Simulation summary

* CoB (Cmcm), (111) surface: RPBE chlorine adsorption energy calculated with the RPBE functional -0.37 eV, RPBE Ead(OH) -0.29 eV, Cl adsorption energy minus OH adsorption energy (RPBE) -0.08 eV